DFT results

Formula; Space group; Functional; Result; observed
WO3; I41md; r²SCAN; "density ρ 5.62 g/cm^3; energy above the convex hull of competing phases 36 meV atom⁻¹; cohesive energy per atom 6.40 eV atom⁻¹"; WO3 (P21/c): density = 7.16 g/cm³ (crystalline, approximate), cohesive energy = 2439.8 kJ/mol (standard enthalpy of atomisation at 298 K)
orthorhombic CsNbW₂O₉; Cmm2; HSE06, of the electrons alone, at long wavelengths; "birefringence 0.220; n 2.119"; -